Computed values

With PET-OMat-S (machine-learned potential), we obtain for Zn2STe [P3m1] (+2% biaxial strain in the (0001) plane) a strain energy of 6.233 meV per atom and a ⟨σ∥⟩ (tension positive) of 2.018 GPa. Calculations on carbon (C) [R-3m] (+2.4% biaxial strain in the (0001) plane) with r2SCAN yield a computed VBM–CBM gap of 0.00 eV. In experiments on unstrained C (phase not stated), the band gap is 5.5 eV (indirect).